First-principles data

1. Na$_2$BaSrBi$_2$ (No. 115): DFT-PBEsol (remark: without LO-TO splitting) top zone-centre optical mode 155 cm⁻¹
2. SrCaAu$_2$Ga$_2$ (No. 164), +1.5% uniaxial strain along [1-100]: DFT (r2SCAN) (remark: without LO-TO splitting) top zone-centre optical mode 207 cm⁻¹
3. cubic TiAl$_3$: HSE12s (remark: without LO-TO splitting) top zone-centre optical mode 357 cm⁻¹
4. ZnSn$_2$ (No. 12): DFT-PBEsol (remark: without LO-TO splitting) top zone-centre optical mode 147 cm⁻¹
5. Pb$_4$SSe$_2$Te (No. 10): DFT (r2SCAN) (remark: without LO-TO splitting) top zone-centre optical mode 164 cm⁻¹
6. YMgRh$_2$Ge$_2$ (No. 164): PET-OMat-S (machine-learned potential) (remark: without LO-TO splitting) top zone-centre optical mode 323 cm⁻¹
7. InGa3P3Sb (Pm), +2.25% shear strain between [010] and [100]: DFT (r2SCAN) (remark: without LO-TO splitting) top zone-centre optical mode 346 cm⁻¹
8. YAg (No. 63): DFT (r2SCAN) (remark: without LO-TO splitting) top zone-centre optical mode 146 cm⁻¹
9. MgGa$_2$SiN$_4$ (No. 121), at 3 GPa: DFT-PBEsol (remark: without LO-TO splitting) top zone-centre optical mode 807 cm⁻¹
10. CaMg$_2$P$_2$ (No. 164): MACE-MPA-0 (machine-learned potential) (remark: without LO-TO splitting) top zone-centre optical mode 311 cm⁻¹
11. Sr$_2$AgAl (No. 225): DFT (LDA) (remark: without LO-TO splitting) top zone-centre optical mode 180 cm⁻¹
12. Hg3Zn2Te5 (I-4m2), +2.4% uniaxial strain along [001], other dimensions held: DFT (r2SCAN) (remark: without LO-TO splitting) top zone-centre optical mode 176 cm⁻¹
13. CuTe$_2$S (No. 8): PET-MAD-S 1.6 (machine-learned potential) (remark: without LO-TO splitting) top zone-centre optical mode 287 cm⁻¹
14. LiAg2Si (Fm-3m): DFT (r2SCAN) (remark: without LO-TO splitting) top zone-centre optical mode 335 cm⁻¹
15. ZnGeTe$_2$ (No. 156): rev-vdW-DF2 (remark: without LO-TO splitting) top zone-centre optical mode 179 cm⁻¹
16. Ba2SrAs2 (P-3m1), -1.5% biaxial strain in the (0001) plane: hybrid DFT (HSE06) (remark: without LO-TO splitting) top zone-centre optical mode 149 cm⁻¹